Computed values

formula	symmetry	case	functional	remark	result
GaN	P63mc	slip by 1/3[1-100] on (0001), in the glide set, with 2×10²⁰ free holes per cm³	DFT-r2SCAN	-	slip vector length 1.838 Å
Si–N bond-breaking reaction of Si(OH)3-NH2 (a cluster representing silicon nitride) with HF and HCl in water	-	with 3 extra water molecules treated explicitly, 1 mol L⁻¹ preassembled etchant, via an associative pathway	r2SCAN-D4/SMD//B3LYP-D4	this method missed its lab check; ωB97M-V's Si-N barriers are far below those from measured etch rates	Gibbs energy barrier at 25 °C (largest rise from the reactants or any minimum reached first, even off the path) 17.7 kJ/mol; log10 of the Eyring rate per bond in s⁻¹ (25 °C, 1 mol/L of preassociated etchant) 9.7
TS3 for Si–O cleavage by HF in the SiO2 cluster model Si(OH)3-OSiH3 in aqueous solution	-	4 further explicit waters, etchant at 1 mol/L, associative path; at this point: Si-O breaks	ωB97M-V/SMD//B3LYP-D4	-	Si-O Wiberg bond order (bond to the leaving group) 0.23; intrinsic atomic orbital charge on the central Si 1.94 e; intrinsic atomic orbital charge on the leaving O -0.86 e
mixed adlayer of H2S, SH and H on sphalerite-structure ZnS(110), formed by adsorbing one molecule per top-layer Zn and dissociating a third of the molecules	-	band of the S-H stretch of SH2 bonded to Zn (the 5th highest in wavenumber of 6 such; one mode per cell), 1.2 nm² surface cell	DFT-PBEsol	not checked against measurements	infrared intensity (per cell, field normal to the surface) 37 km/mol
nickel monoaluminide (NiAl)	No. 221	B trapped at a vacancy of Al, B neighbouring 8 Ni and 6 Al, vacancy creation included, B dissolved from rhombohedral α-B, Al removed to its elemental phase	DFT-r2SCAN	not checked against measurements	solution energy (without zero-point energy) 2.34 eV
splitting of CH2NH* into CH2* and NH* on the NbSi2(10-12) surface with silicon as the outermost layer	-	-	harmonic transition-state theory on rev-vdW-DF2	this method missed its lab check on barriers; the surface itself rearranges	log10 of the forward rate constant in s⁻¹ (200 °C) 4.5; log10 of the forward rate constant in s⁻¹ (300 °C) 6.0; log10 of the forward rate constant in s⁻¹ (400 °C) 7.2; log10 of the backward rate constant in s⁻¹ (300 °C, per site at unit coverages) -4.2; log10 of the reaction probability per collision from the gas (300 °C) 0.0
amorphous 2:2:1 indium-gallium-zinc oxide	-	O atom (of a hydroxyl; neighbours In at 2.17 Å (which has 6 O), In at 2.24 Å (6 O), In at 2.28 Å (6 O); H at 0.988 Å; 0.99 Å from the defect) at interstitial H (charge +1; as a hydroxyl; nearest metals In at 2.3 Å, Ga at 2.6 Å, In at 2.6 Å, In at 2.7 Å and Ga at 2.9 Å)	DFT-r2SCAN	not checked against measurements; a learned potential made the glass; without the cell's charged background, about 0.2 eV higher per unit of positive charge; with the core hole its sign may differ	initial-state O 1s binding-energy shift (relative to its element's mean in the defect-free film) 0.56 eV; initial-state O 1s binding-energy shift (relative to the same atom without the defect) 0.80 eV
elementary step NH3* + I* → NH2* + HI* on Hf/N-terminated HfN(100)	-	-	harmonic transition-state theory on optB88-vdW//rev-vdW-DF2	the same calculation in rev-vdW-DF2 missed its lab check on barriers; the program warned about an electronic state; a lower path, on which other bonds change too, may exist; freeing the products takes more than this barrier; a lower minimum lies just before the saddle; probably too high; only an estimate, as no saddle converged; a reactant or product has no intact minimum	log10 of the forward rate constant in s⁻¹ (200 °C, per site at unit coverages) -6.7; log10 of the forward rate constant in s⁻¹ (300 °C, per site at unit coverages) -3.2; log10 of the forward rate constant in s⁻¹ (400 °C, per site at unit coverages) -0.8
CO2(ads) → CO(ads) + O(ads) on Ru(0001) at an O precoverage of 11.8 nm⁻²	-	supercell area of 1.02 nm²	harmonic transition-state theory on r2SCAN+rVV10//rev-vdW-DF2	the same calculation in rev-vdW-DF2 missed its lab check on clean surfaces' barriers	log10 of the forward rate constant in s⁻¹ (200 °C) -2.3; log10 of the forward rate constant in s⁻¹ (300 °C) 0.0; log10 of the forward rate constant in s⁻¹ (400 °C) 1.6; log10 of the backward rate constant in s⁻¹ (300 °C, per site at unit coverages) -0.8; log10 of the reaction probability per collision from the gas (300 °C, if the layer doesn't block it) -11.8
(2×1)-reconstructed Si0.5Ge0.5(100) with each dimer atom capped by one H	-	reaction Si-H* + AsH3 → Si-AsH2* + H2, surface cell area 1.22 nm²	HSE06-D3(BJ)//r2SCAN+rVV10	r2SCAN+rVV10 missed its lab check on barriers; one random arrangement of the alloy	activation barrier (from the adsorbed state) 2.09 eV; transition-state energy (relative to the separated reactants) 1.73 eV
a free-standing (111) film of 5 cation layers cut from polar orthorhombic (Pca21) ZrO2	-	polar axis c, with 2 × (F⁻ added on the positive face and O replaced by F on the negative face) per 46 Å² cell	one-shot HSE06 on r2SCAN+rVV10 orbitals and geometries	not checked against measurements; includes the effect of the field from its faces' net charge	excess energy per surface area (mean of both faces, relative to the crystal and free HF and H2O at 0 K) 0.344 J/m²; energy relative to the bulk monoclinic (P21/c) phase and free HF and H2O at 0 K 160.6 meV per cation; energy change from the bare film (per pair of charges put on the faces, taking up HF and giving off H2O, negative if favorable) -2.574 eV
2H-WS2 (P63/mmc) with P on 6.25% of the S sites (2.3×10²¹ cm⁻³)	-	bulk layered crystal, periodic array of neutral dopants, at the undoped r2SCAN+rVV10 lattice, no spin-orbit coupling	HSE06 on r2SCAN+rVV10 geometries	this method missed its lab check	calculated change in the band gap on doping (between the host-like band edges) -0.304 eV